DFT results

When ordered In₀.₇₅Ga₀.₂₅Te (space group I4̄2m) is calculated with PET-OMAD-S (machine-learned potential), the volume is 29.6 Å³/atom.

We ran MS2 on the neutral point defect Liᵢ in cubic strontium titanate (calculated in a cell of 40 atoms) and found that its calculated widest gap near the Fermi level is 2.374 eV and its calculated gap between filled and empty levels is 0.000 eV. Measurements on undoped SrTiO3 (Pm-3m) find a band gap of 3.2 eV (bulk).